Calculated properties

An In atom (bonded to 5 O at 2.06 to 2.22 Å) in amorphous InGaZnO4 with a low mass density of 4.75 g cm⁻³ (quenched structure 3, no defects) was studied in r2SCAN (remark: such values missed their lab check, which had only other elements; a learned potential made the glass), where its quadrupole coupling C_Q of ¹¹⁵In equals 189 MHz and its field-gradient asymmetry η equals 0.45.
Within HSE06 on r²SCAN geometries, an In atom (bonded to 5 O; 3.89 Å from the defect) at an O vacancy holding two H (charge 0; as two H on metals; the missing O was bonded to 3 In and 1 Zn; nearest metals In at 2.0 Å, In at 2.5 Å, Zn at 2.5 Å, In at 2.7 Å and In at 2.8 Å) in amorphous phase of In-Ga-Zn-O with 5:1:3 cation stoichiometry (remark: such values missed their lab check, which had only other elements; a learned potential made the glass; includes a lasting rearrangement of the glass) is found to have a quadrupole coupling C_Q of ¹¹⁵In of 250 MHz.
An In atom (bonded to 5 O; 3.25 Å from the defect) at interstitial H (charge -1; as a hydroxyl; nearest metals Ga at 2.4 Å, In at 2.6 Å, Zn at 2.7 Å, In at 2.7 Å and In at 2.9 Å) in amorphous phase of In-Ga-Zn-O with 3:1:2 cation stoichiometry was studied in r2SCAN (remark: such values missed their lab check, which had only other elements; a learned potential made the glass; metals trap two of the electrons, and in HSE06 such forms are almost never as stable as charge +1; includes a lasting rearrangement of the glass), where its quadrupole coupling C_Q of ¹¹⁵In equals 210 MHz and its field-gradient asymmetry η equals 0.81.
Within r2SCAN, an In atom (bonded to 5 O; 3.93 Å from the defect) at an O vacancy (charge +2; the missing O was bonded to 3 In and 1 Zn; nearest metals Zn at 2.3 Å, In at 2.3 Å, In at 2.4 Å, In at 2.7 Å and Zn at 3.1 Å) in amorphous phase of In-Ga-Zn-O with 10:1:1 cation stoichiometry (remark: such values missed their lab check, which had only other elements; a learned potential made the glass) is found to have a quadrupole coupling C_Q of ¹¹⁵In of -361 MHz and a field-gradient asymmetry η of 0.37.
An In atom (bonded to 5 O; 3.84 Å from the defect) at interstitial H (charge +1; as a hydroxyl; nearest metals In at 2.4 Å, In at 2.8 Å, Zn at 2.8 Å, In at 2.8 Å and In at 2.9 Å) in amorphous In-Ga-Zn oxide (In:Ga:Zn = 3:1:1) was studied in HSE06 on r²SCAN geometries (remark: such values missed their lab check, which had only other elements; a learned potential made the glass), where its quadrupole coupling C_Q of ¹¹⁵In equals 179 MHz.
An In atom (bonded to 6 O at 2.08 to 2.25 Å) in amorphous phase of In-Ga-Zn-O with 2:1:2 cation stoichiometry (quenched structure 2, no defects) was studied in LAK on r²SCAN geometries (remark: such values missed their lab check, which had only other elements; a learned potential made the glass; the sign means little, as η is near 1), where its quadrupole coupling C_Q of ¹¹⁵In equals 176 MHz.
An In atom (bonded to 6 O; 3.88 Å from the defect) at an O vacancy (charge +2; the missing O was bonded to 4 In; nearest metals In at 2.3 Å, In at 2.3 Å, In at 2.5 Å, In at 2.6 Å and Ga at 3.7 Å) in amorphous In-Ga-Zn oxide (In:Ga:Zn = 4:1:1) was studied in r2SCAN (remark: such values missed their lab check, which had only other elements; a learned potential made the glass), where its quadrupole coupling C_Q of ¹¹⁵In equals 271 MHz and its field-gradient asymmetry η equals 0.15.
Within LAK on r²SCAN geometries, an In atom (bonded to 6 O; 3.70 Å from the defect) at an O vacancy holding one H (charge +1; as H on metal; the missing O was bonded to 1 In, 1 Ga and 2 Zn; nearest metals Zn at 1.6 Å, In at 2.0 Å, Ga at 2.5 Å, Zn at 3.1 Å and Zn at 3.3 Å) in amorphous phase of In-Ga-Zn-O with 1:1:2 cation stoichiometry (remark: such values missed their lab check, which had only other elements; a learned potential made the glass; includes a lasting rearrangement of the glass) is found to have a quadrupole coupling C_Q of ¹¹⁵In of 98 MHz.
Within HSE06 on r²SCAN geometries, an In atom (bonded to 6 O; 2.22 Å from the defect) at an O vacancy (charge +2; the missing O was bonded to 3 In and 1 Zn; nearest metals In at 2.2 Å, In at 2.2 Å, In at 2.4 Å, Zn at 2.9 Å and In at 3.6 Å) in amorphous phase of In-Ga-Zn-O with 2:1:1 cation stoichiometry (remark: such values missed their lab check, which had only other elements; a learned potential made the glass; includes a lasting rearrangement of the glass) is found to have a quadrupole coupling C_Q of ¹¹⁵In of -159 MHz.
Within LAK on r²SCAN geometries, an In atom (bonded to 5 O; 3.98 Å from the defect) at an O vacancy (charge +2; the missing O was bonded to 2 In, 1 Ga and 1 Zn; nearest metals Zn at 2.0 Å, In at 2.2 Å, Ga at 2.3 Å, In at 2.6 Å and Zn at 3.1 Å) in amorphous In-Ga-Zn oxide (In:Ga:Zn = 4:2:3) (remark: such values missed their lab check, which had only other elements; a learned potential made the glass) is found to have a quadrupole coupling C_Q of ¹¹⁵In of -347 MHz.
An In atom (bonded to 6 O; 3.28 Å from the defect) at interstitial H (charge -1; as a hydroxyl; nearest metals In at 2.4 Å, Ga at 2.5 Å, In at 2.5 Å, In at 2.7 Å and Ga at 3.0 Å) in amorphous In-Ga oxide (In:Ga = 1:1) was studied in LAK on r²SCAN geometries (remark: such values missed their lab check, which had only other elements; a learned potential made the glass; metals trap two of the electrons, and in HSE06 such forms are almost never as stable as charge +1; includes a lasting rearrangement of the glass), where its quadrupole coupling C_Q of ¹¹⁵In equals -317 MHz.
An In atom (bonded to 5 O; 3.64 Å from the defect) at an O vacancy holding one H (charge -1; as H on metal; the missing O was bonded to 3 In and 1 Ga; nearest metals In at 2.1 Å, Ga at 2.2 Å, In at 2.5 Å, In at 2.7 Å and In at 3.7 Å) in In-Ga-O in the amorphous phase (In:Ga at. ratio 3:1) was studied in HSE06 on r²SCAN geometries (remark: such values missed their lab check, which had only other elements; a learned potential made the glass; it may ionize in a larger cell; metals trap two of the electrons, and in HSE06 such forms are almost never as stable as charge +1), where its quadrupole coupling C_Q of ¹¹⁵In equals 280 MHz.